Simulation summary

MnRh4 (space group I4/m, no. 87)
functional: r2SCAN
G: 124 GPa
E: 315 GPa

Ti3WC4 (space group Pm-3m, no. 221)
functional: r2SCAN
G: 225 GPa
E: 541 GPa

double perovskite Sr2CaTeO6
functional: PBEsol
G: 62 GPa
E: 157 GPa

Sc3S (space group Cmcm, no. 63)
functional: r2SCAN
G: 50 GPa
E: 122 GPa

PdSbTe (space group P2_13, no. 198)
functional: PBEsol
G: 37 GPa
E: 98 GPa

Mg2Cd3TeS4 (space group Cm)
functional: r2SCAN+rVV10
G: 17 GPa
E: 46 GPa

clinopyroxene CaMnGe2O6
functional: r2SCAN+U
G: 47 GPa
E: 123 GPa

CaCu3Mn2Ru2O12 (space group Pn-3, no. 201)
functional: r2SCAN
G: 108 GPa
E: 277 GPa